r2SCAN+rVV10 run on free-standing HfO2 slab (parent phase: antipolar orthorhombic Pbca, orientation: (011), cation layers: 7), indexed on a 10.0 × 5.2 × 5.0 Å cell, bare (remark: not checked against measurements) finished: ECN of cation layer 1 from each surface, averaged over the two sides = 4.7, ECN of cation layer 2 from each surface, averaged over the two sides = 6.2, ECN of cation layer 3 from each surface, averaged over the two sides = 6.8, ECN of cation layer 4 from each surface, averaged over the two sides = 6.8